formula	space group	functional	result
FeCo2Ni3	Cmmm	GGA-PBEsol	phonon-limited resistivity at 300 K along the best direction 2.12 μΩ cm; mean spin polarisation of a current that phonons alone scatter 95 %; size of the mean spin polarisation of a current that phonons alone scatter 95 %; largest spin polarisation along any direction of a current that phonons alone scatter 96 %
Cu3K2S2Cl	R-3m, rhombohedral	r2SCAN+rVV10	density 3.15 g/cm³; energy above competing phases 42 meV/atom; cohesive energy 3.68 eV/atom